Computed values

Within r2SCAN-D4/SMD//B3LYP-D4 with 12 explicit outer waters, the equilibrium [WF5(H2O)](aq) + F⁻(aq) ⇌ [WF6]⁻(aq) + H2O (remark: the same calculation in ωB97M-V/SMD missed its lab check; the method's mean absolute error on like measurements is 1.9 log units; a species often fell apart among outer waters) is found to have a log10 of the binding constant at 25 °C of 0.3. A surface O atom (bonded to H and Si, and to Sn of the adsorbate; donating an H bond to O; 0.1 Å below the adsorbate-free surface's top heavy atom) beside the adsorbed product of the step Sn-O-H* + Hf(NMe2)4 → Sn-O-Hf(NMe2)3* + HNMe2 (earlier: SnCl4 binds at O-H and loses Cl as HCl, then H2O replaces the grafted group's Cl with OH, releasing HCl (three times)) on α-cristobalite SiO2(101) with 4.9 single silanols per nm² (coverage 0.61 per nm²) was studied in r2SCAN+rVV10 (remark: the product may have lower forms), where its bond length O-H equals 0.98 Å, its bond length O-Si equals 1.69 Å, its bond length O-Sn (to the adsorbate) equals 2.28 Å and its hydrogen-bond length from H to its acceptor (donated to O) equals 2.03 Å. The reaction OH* + EtSH → SEt* + H2O (surface group's replacement) on hydroxylated monoclinic-phase HfO2 (-111), OH site density 2.3 per nm² terminal plus 2.3 per nm² bridging (1.31 nm² slab cell) was studied in r2SCAN+rVV10 (remark: not checked against measurements), where its adsorption energy before reaction (negative if bound) equals -1.12 eV, its reaction energy (from the separated reactants to the separated products) equals 0.08 eV, its reaction energy (from the separated reactants to the separated products, at the best site found) equals -0.15 eV, its reaction energy (from the separated reactants to the adsorbed products, before desorption) equals -1.04 eV and its desorption energy of the gaseous product equals 1.13 eV. Within HSE06, an interstitial Ni atom in B3 AlAs (remark: a lower state may be missing; this method missed its lab check on levels) is found to have an emission width at 300 K (electron capture at charge +1) of 0.34 eV. the gas-phase dissociative electron attachment e⁻ + Rh(NMe2) → Rh⁻ + NMe2 was studied in CCSD(T)//ωB97X-D3(BJ) (remark: not checked against measurements; an atom's spin-orbit lowering may be too small), where its thermochemical threshold energy at 0 K equals 1.12 eV. The reaction [C4H9S]* + HfI4 → I* + [C4H9S]HfI3 at a full inhibitor layer of butanethiol (bound by BuSH → C4H9S* + ½ H2; 6.1 per nm²) on clean copper (111) surface (lateral cell area: 1.48 nm²) was studied in optB88-vdW//r2SCAN+rVV10 (remark: not checked against measurements; a surface atom is drawn up, over an unknown barrier), where its reaction energy (from the separated reactants to the adsorbed products) equals 0.75 eV and its reaction energy (from the separated reactants to the separated products) equals 1.73 eV. Within r2SCAN with HSE06 band edges, P on O's site in alpha-Al2O3 (space group R-3c) (with the pure elements as reservoirs) (remark: not checked against measurements) is found to have a formation energy with Fermi level in mid gap of 11.18 eV and a most stable charge with Fermi level in mid gap of 0.00 e. an isolated He⁰–Ba⁰ atom pair (lowest electronic state found, unrestricted calculation) was studied in scalar-relativistic Hartree-Fock (remark: unlike r2SCAN's), where its net number of unpaired spins (0.2 Å apart) equals 0.00, its net number of unpaired spins (0.25 Å apart) equals 0.00, its net number of unpaired spins (0.3 Å apart) equals 0.00, its net number of unpaired spins (0.7 Å apart) equals 0.00, its net number of unpaired spins (0.8 Å apart) equals 0.00 and its net number of unpaired spins (0.9 Å apart) equals 0.00.